Calculated properties

Al2LiAgO4 in P-6m2 was studied in PBEsol, where its V/N equals 10.4 Å³/atom.
In4AgAl3 in P4/mmm was studied in PET-MAD-S 1.6 (machine-learned potential), where its V/N equals 20.6 Å³/atom.